crystal	symmetry	case	theory	remark	result
CaPtPb₂O₆	Cmmm	P = 7.5 GPa	DFT-PBEsol	-	lowest optical phonon at the zone centre (negative if imaginary) 70.80 cm⁻¹
Rb2MgI4	I4/mmm	-	DFT-r2SCAN	-	formation energy -1.62 eV per atom
LaGe₅	Immm	-	DFT (LDA)	-	volume 20.2 Å³ per atom
Mg4STe3	Cm	+1% biaxial strain in the (001) plane	DFT-r2SCAN	-	energy relative to the unstrained cell 0.992 meV/atom; mean in-plane stress, positive in tension 0.516 GPa
CrAlH6	R-3	-	HSE12s	-	magnetic moment 0.38 μB per atom
Ti2GaC	R3m	-	r2SCAN+SOC	-	density of states within about 0.2 eV of the Fermi level 0.293 states/eV per atom; mean Fermi velocity 4.764 10⁵ m/s
MgAg₂Al₂	C2/m	-	DFT-HSE06	-	volume 17.7 Å³ per atom
Y2IrSi2	P4/mbm	-	PET-OMAD-S (machine-learned potential)	doubtful: the cell is unstable against strain in DFT	elastic constant C11 106.4 GPa; elastic constant C12 214.2 GPa; elastic constant C13 68.38 GPa; elastic constant C33 211.1 GPa; elastic constant C44 88.26 GPa
NiGe	P4/nmm	on the lattice of NiSi	DFT-r2SCAN	-	lowest optical phonon at the zone centre (negative if imaginary) 158.7 cm⁻¹
NiSc	Pm3̄m	-	DFT (LDA)	-	density of states within about 0.4 eV of the Fermi level 0.660 states/eV per atom
ZnGePAs	Cc	-	PET-OMAD-S+D3(BJ) (machine-learned potential)	-	shear modulus (Hill average) 42.46 GPa; Young's modulus (Hill average) 107.9 GPa; highest zone-centre vibration of the computed cell 384.6 cm⁻¹; Poisson's ratio (Hill average) 0.271; longitudinal speed of sound in a polycrystal 5.213 km/s; transverse speed of sound in a polycrystal 2.921 km/s
Mo₆PtCu	Pm3̄	-	DFT-r2SCAN	-	phonon-limited resistivity at 300 K 41.9 μΩ cm
HfTaNi₂Ge₄	P4mm	-	DFT (LDA)	-	density of states within about 0.2 eV of the Fermi level 0.766 states/eV per atom
CuLuS₂	R3̄m	-	DFT-PBEsol	-	formation energy -1.23 eV per atom
Li₃YAs₂	P3̄m1	-	DFT-PBEsol	-	density 4.236 g/cm³; mean distance to the nearest neighbour 2.601 Å; lattice constant a 4.190 Å; lattice constant c 6.694 Å; mean distance from the Y site to its 6 nearest neighbours 2.943 Å
MgGeTe2	R-3m	-	DFT-r2SCAN	without LO-TO splitting	highest zone-center phonon 210 cm⁻¹